* O_i near the a-Al2O3/bixbyite In2O3(001) interface, a-Al2O3 side, 1.9 Å from interface 2, nearest neighbors 2 Al and 1 In (q = +2), 4 Al (q = -2): TASK (remark: one site in one model; one charge is only metastable; the glass itself may hold the carrier; the defect moves or rebonds away from this site; its depth differs with its charge; the same calculation in HSE06 missed its lab check) transition level above valence band of bixbyite In2O3 (+1/0) 0.10 eV